Calculated properties

amorphous InGaZnO4 of low density (5.53 g/cm³), O atom (bonded to 2 Ga; 2.83 Å from the defect) at interstitial H (charge -1; as H on metal; nearest metals Ga at 1.5 Å, Ga at 2.5 Å, Ga at 2.6 Å, Zn at 3.2 Å and Ga at 3.4 Å) by DFT (r2SCAN) (remark: not checked against measurements; a learned potential made the glass; usually not the lowest form at this charge; includes a lasting rearrangement of the glass; without the cell's charged background, about 0.2 eV higher per unit of positive charge; with the core hole its sign may differ) => initial-state ΔBE(O 1s) vs. the O mean in the defect-free film -1.08 eV, initial-state O 1s core-level shift (CLS) from the same atom's binding energy in the pristine structure -0.14 eV